Calculated properties

At the r2SCAN level, Sc3PtZn3Si2(10-10) surface in P-62m (d_slab = 5.6 Å) shows a mean nearest-neighbour (NN) spacing of 2.583 angstrom, a distance between the top and bottom atomic planes of the slab of 4.490 angstrom and a smallest interatomic separation of 2.495 angstrom.
According to vdW-DF2, CaMg3B16 in Pm has an E_form of -0.19 eV atom⁻¹.
At the r2SCAN level, N_{S} in AgSbS in Pnma (on 1 of 8 sublattice sites) shows a substitutional energy of 2.84 eV.
At the rev-vdW-DF2 level, Ti2ZrMoSe7Te in Pm shows a D(E) averaged from about 0.4 eV below to about 0.4 eV above EF of 0.521 states/eV per atom.
At the HSE12s level, Pd_{Ag} (next to 4 Ag, 5 Co and 3 Cu) in Co2Ag2Cu3 in Cm (on 1 of 10 sublattice sites) (remark: doubtful: the run may have ended in a false, metastable or unconverged electronic or spin state) shows a spin polarization near EF of -15.63 %, a cell spin magnetic moment of 19.87 Bohr magnetons and a maximum site-projected spin moment of 2.069 Bohr magnetons.
At the HSE06 level, Rb2TeCl6(101) surface in I4/m (d_slab = 5.9 Å) shows an E_vac − E_CBM of 3.04 eV.
According to TASK, AgCuO2(010) surface in P21/c (d_slab = 9.8 Å) has a calculated E_gap of 0.00 eV.
According to HSE06, Hg_{Cd} (site 1 of 3) in Cd3Zn3Se2Te4 in P3m1 (on 1 of 12 sublattice sites) has a calculated maximum gap around the Fermi energy of 1.061 eV and a calculated electronic gap between occupied and empty levels of 1.061 eV.
According to GW (G0W0@r²SCAN), NaSe in P63/mmc has a calculated smallest valence-to-conduction band gap at the same k-point of 2.147 eV.
At the revTPSS level, Rb2NaMnH6(11-20) surface in P-3m1 (d_slab = 11.9 Å) shows an ionisation energy of 1.93 eV.
According to optB88-vdW, Ta_{Sc} in ScPt2Si2 in P4/nmm (on 1 of 8 sublattice sites) has a D(E) averaged from about 0.4 eV below to about 0.4 eV above EF of 0.395 states/eV per atom.
At the r2SCAN level, CaPt2AlGe(100) surface in P4/nmm (d_slab = 8.2 Å) shows a mean nearest-neighbour (NN) spacing of 2.584 angstrom, a distance between the top and bottom atomic planes of the slab of 6.832 angstrom and a smallest interatomic separation of 2.418 angstrom.
According to optB88-vdW, neutral V_{Ga} (5-fold site) in ordered CaRh2In0.5Ga1.5 in P-4m2 (supercell of 30 atoms) has a D(E) averaged from about 0.4 eV below to about 0.4 eV above EF of 0.489 states/eV per atom.
At the r2SCAN level, the (100) surface of Pb2SSe in Pmn21 (6.4 Å film) shows an E_vac − E_CBM of 3.81 eV.
At the WC level, Ta4SnC2P(11-20) surface in P-6m2 (d_slab = 8.1 Å) shows a vacuum work function of 4.02 eV.
According to PBEsol, ordered Ga0.2Al0.8N(100) surface in I-4 (d_slab = 10.4 Å) has a calculated E_gap of 0.64 eV.
According to LDA, Zn_{Ga} (site 2 of 3) in Ga6AlSb7 in Imm2 (on 1 of 12 sublattice sites) (remark: doubtful: it includes the strain energy of another functional's geometry) has a substitutional energy of 0.41 eV.
At the r²SCAN+D3(BJ) level, Ag2IrBr6 in R-3 shows a cell parameter a of 6.844 angstrom, a cell parameter along the c axis of 17.34 angstrom, a D_calc of 6.285 g/cm^3, a mean nearest-neighbour (NN) spacing of 2.556 angstrom and an average distance from Ag to its 6 nearest neighbors of 2.818 angstrom.
At the PBEsol level, Na5Co2S4Br in I4mm shows a maximum site-projected spin moment of 1.733 Bohr magnetons.
According to PBEsol, S_{I} (next to 2 In, 1 Na and 3 Rb) in Rb2NaInI4 in P2/m (on 1 of 16 sublattice sites) has a calculated maximum gap around the Fermi energy of 1.958 eV and a calculated electronic gap between occupied and empty levels of 0.074 eV.
According to WC, TlMo2O2Cl7 in P-1 has a maximum site-projected spin moment of 0.808 Bohr magnetons.
According to OFR2, P substituting for S (site 2 of 2) in Pt3S2Se2Te2 in P3m1 (1 in 8) (remark: doubtful: it includes the strain energy of another functional's geometry) has a substitutional energy of 0.03 eV.
According to PBEsol, Zr3Fe2Ir in P4/mmm has an elastic constant C13 of 139.7 GPa, an elastic constant C33 of 254.8 GPa, an elastic constant C44 of 46.23 GPa, a maximum site-projected spin moment of 0.806 Bohr magnetons, a Poisson's ratio (Voigt–Reuss–Hill average) of 0.369 and a longitudinal sound velocity vl (polycrystalline) of 4.930 km/s.
At the PBEsol level, neutral V_{Al} in La2Ru2Al in Immm (supercell of 35 atoms) shows a D(E) averaged from about 0.4 eV below to about 0.4 eV above EF of 0.686 states/eV per atom.